DFT results

Crystal; Case; Method; Remark; Fermi level position above the Si0.5Ge0.5 VBM where the stable charge state changes between +1 and -1 [eV]
regular Si-Si bond with added H near the interface of SiO2 on Si0.5Ge0.5(001) strained to Si; 1.6 Å into the Si0.5Ge0.5 from interface 1; r²SCAN; "one site in one model; its depth differs with its charge; the same calculation in HSE06 missed its lab check"; 0.13